Calculated properties

Compound	Space group	System	Functional	Remark	Result
Ru$_{2}$Tm$_{3}$Ge$_{3}$	Cmcm, #63	-	DFT-r2SCAN	metallic, and in good metals electrons carry most of the heat	bulk modulus divided by modulus of rigidity 1.81; longitudinal wave speed c$_{L}$ 4.52 km/s; shear wave velocity 2.55 km/s; average sound speed v$_{avg}$ 2.84 km/s; θ$_{Debye}$ 315 K; glass limit of κ$_{lat}$ 0.74 W/m-K
OsScSr$_{2}$O$_{6}$	P2$_{1}$/c, #14	-	DFT-r2SCAN	-	zz component of the Sr electric-field-gradient tensor in its principal axis system -3.28 ×10²¹ V/m²; strontium electric field gradient (EFG) asymmetry parameter 0.72; absolute value of eQV_zz/h at the strontium nucleus 24.2 MHz; frequency of the uppermost Sr NQR line 3.86 MHz; zz component of the Sc electric-field-gradient tensor in its principal axis system 0.29 ×10²¹ V/m²; scandium electric field gradient (EFG) asymmetry parameter 0.44
SnK$_{2}$TeO$_{6}$	R3, #146	-	DFT-r2SCAN	-	calculated smallest same-k valence-to-conduction gap with SOC 3.45 eV
PdNiF$_{5}$	P-1, #2	-	r²SCAN+U	-	elastic stiffness constant C$_{44}$ 27.7 GPa; elastic stiffness constant C$_{55}$ 37.1 GPa; elastic stiffness constant C$_{66}$ 17.8 GPa; elastic stiffness constant C$_{14}$ 13.1 GPa; elastic stiffness constant C$_{15}$ 13.4 GPa; elastic stiffness constant C$_{16}$ 13.2 GPa
In$_{2}$YCaTe$_{4}$	P2/m, #10	-	r²SCAN+rVV10	-	4d orbital population per Y atom (occupied states) 1.9; 5s orbital population per In atom (occupied states) 1.7; DOS-weighted average of E − E$_{F}$ over occupied In 5s states -3.68 eV; 5p orbital population per In atom (occupied states) 1.3; 5s orbital population per Te atom (occupied states) 1.7; DOS-weighted average of E − E$_{F}$ over occupied Te 5s states -11.06 eV
CdSbAt	P21/m	-	r²SCAN+rVV10	-	elastic stiffness constant C$_{11}$ 36.2 GPa; elastic stiffness constant C$_{12}$ 4.0 GPa; elastic stiffness constant C$_{13}$ 8.8 GPa; elastic stiffness constant C$_{22}$ 45.2 GPa; elastic stiffness constant C$_{23}$ 13.8 GPa; elastic stiffness constant C$_{33}$ 18.6 GPa
C$_{8}$H$_{2}$Cl$_{2}$O$_{4}$Zn	P2$_{1}$/c, #14	-	r²SCAN+rVV10 shifted to the HSE06 gap	-	E$_{onset}$ (direct absorption, α = 1/μm) 4.11 eV; calculated absorption edge offset above E$_{g}$ 0.12 eV; E$_{onset}$ (direct absorption, α = 10/μm) 4.32 eV; direct-transition absorption coefficient α(589 nm) 0.00 per μm; ideal solar cell efficiency η (thickness L = 0.5 μm, direct absorption) 0.0 %
Ir$_{4}$RuFe	Cmc2$_{1}$, #36	99Ru Mössbauer spectroscopy	DFT-r2SCAN	-	δ$_{IS}$ (Ru, rel. to Ru metal) -0.11 mm/s; nuclear quadrupole coupling constant of ruthenium -0.14 mm/s; zz component of the Ru electric-field-gradient tensor in its principal axis system -1.84 ×10²¹ V/m²; ruthenium electric field gradient (EFG) asymmetry parameter 0.08
InIr$_{4}$Y$_{5}$	P4/mmm, #123	-	DFT-r2SCAN	-	CIE 1976 lightness 74; colour parameter a* 6; b* (CIELAB color) 8; C* (CIELAB color) 10
Zn$_{8}$Ta	I4/mmm, #139	-	DFT-r2SCAN	-	DOS(E$_{F}$) 0.40 per eV per atom
ScTm$_{2}$Li$_{3}$Se$_{6}$	C2/m, #12	-	DFT-r2SCAN	-	electron DOS mass m$_{de}$ 1.2 m0; effective conduction band density of states (300 K) 3.4e+19 per cm³; E$_{CB2}$ − E$_{CB1}$ 0.42 eV; m$_{h}$ 0.81 m0; m$_{dh}$* 2.7 m0; effective valence band density of states (300 K) 1.1e+20 per cm³
Tl$_{2}$GeI$_{2}$Cl$_{2}$	I4/mmm, #139	-	r²SCAN+rVV10	-	energy above the hull (EAH) 17 meV per atom; atomisation energy per atom 2.88 eV atom⁻¹; density 5.80 g cm⁻³; DFT+SOC formation energy -0.777 eV atom⁻¹
Ga$_{5}$CuHf	P4/mmm, #123	-	DFT-r2SCAN	-	calculated E$_{gap}$ with SO coupling 0.00 eV
Ra2CuAmO6	I4/mmm	-	DFT-r2SCAN	-	calculated minimum direct band gap 0.55 eV; calculated E$_{gap}$ with SO coupling 0.42 eV
CsYAuTe3	Cmcm	-	r²SCAN+rVV10	-	λ at the reflectance dip 690 nm; dip reflectivity R$_{dip}$ 14 %
Sn$_{6}$Nb$_{6}$La	Immm, #71	-	DFT-r2SCAN	-	abs. cross section per particle volume (small sphere in water, 400–700 nm) 13 μm²/μm³; abs. cross section per particle volume (small sphere in water, 700–1350 nm) 4.8 μm²/μm³